DFT results

## In3SbTe6, atomically thin sheet
DFT (PBEsol) results
mean nearest-neighbour (NN) spacing: 2.865 Å
geometric thickness (center to center of the outermost atoms): 7.261 Å
lattice constant a: 4.245 Å
b: 7.297 Å
mean In-site bond distance (CN = 6): 3.018 Å